- orthorhombic SmInF6 [Imma]: DFT-PBE (remark: 4f moments left out) net magnetization 0.00 μB per atom
- tetragonal MnAu4 [I4/m]: DFT-PBE net magnetization 0.83 μB per atom; vs experimental value: saturation moment per atom 0.83 μB (macroscopic magnetization)
- orthorhombic CdMn2O3 [Immm]: r2SCAN+U net magnetization 0.00 μB per atom
- Ba6NiSnGe [Immm]: DFT-PBE net magnetization 0.00 μB per atom
- I-copper tungsten selenide: DFT-PBE net magnetization 0.00 μB per atom
- rhombohedral PbCdS2 [R-3m]: r2SCAN+rVV10 net magnetization 0.00 μB per atom
- tetragonal NaMn2SbTe [P4mm]: DFT-r2SCAN net magnetization 0.00 μB per atom
- hexagonal La2Be2I [P63/mmc]: DFT-PBE net magnetization 0.00 μB per atom
- beta-palladium hydride: DFT-PBEsol net magnetization 0.00 μB per atom
- cubic EuRe2 [Fd-3m]: DFT-r2SCAN net magnetization 0.00 μB per atom
- cubic Ru2SiS4 [Fd-3m]: DFT-r2SCAN net magnetization 0.00 μB per atom
- monoclinic CsInSnCl6 [P21]: HSEsol net magnetization 0.00 μB per atom
- Ni2BeH [I4mm]: DFT-r2SCAN net magnetization 0.00 μB per atom
- monoclinic Fr4SnBi2Te [Cm]: r2SCAN+rVV10 net magnetization 0.00 μB per atom
- LiBaSeF [P4/nmm]: r2SCANh net magnetization 0.00 μB per atom
- tetragonal ZrNi8BeSi4 [I4/mcm]: DFT-r2SCAN net magnetization 0.00 μB per atom